compound & symmetry & case & theory & result & experimental value \\
\hline
Nb1 Sc1 Se8 Sr4 & C2/m & at 4 GPa & PBE & longest distance from Nb to its first shell of neighbours 2.566 Å; change in volume -7.399 % & - \\
silicon carbide & P-6m2 & -1% uniaxial strain along [1-100] & r²SCAN+rVV10 & lowest optical phonon at the zone centre (negative if imaginary) 61.31 cm⁻¹ & - \\
Ag1 Co1 O7 P2 & P21 & - & r2SCAN & magnetic moment 0.00 μB/atom & - \\
gold & - & - & revPBE & density of states within about 0.2 eV of the Fermi level 0.295 states/eV per atom; mean Fermi velocity 13.21 10⁵ m/s; shear modulus (Hill average) 16.59 GPa; Young's modulus (Hill average) 47.68 GPa; elastic constant C11 139.6 GPa; elastic constant C12 119.6 GPa & shear modulus = 27 GPa (approximate value), Young's modulus = 78 GPa (fcc), C11 = 192.44 GPa (single crystal, 296.5 K), C12 = 162.98 GPa (single crystal, 296.5 K) \\
Se5 Sn1 Te3 W3 & Pm & -1.5% uniaxial strain along [010] & PBE+D3(BJ) & density of states within about 0.4 eV of the Fermi level 0.289 states/eV per atom; energy relative to the unstrained cell 1.951 meV/atom; uniaxial stress, positive in tension -1.948 GPa & - \\
Ca1 Hg5 & F-43m & - & PET-MAD-S 1.6 (machine-learned potential) & lowest optical phonon at the zone centre (negative if imaginary) -40.31 cm⁻¹ & - \\
Al1 In2 Sb3 & C222 & - & PBEsol & energy relative to the I-4m2 order -2.309 meV/atom & - \\
Mn1 S3 Sb1 & R-3 & -2.4% biaxial strain in the (0001) plane & rVV10 & magnetic moment 0.00 μB/atom & - \\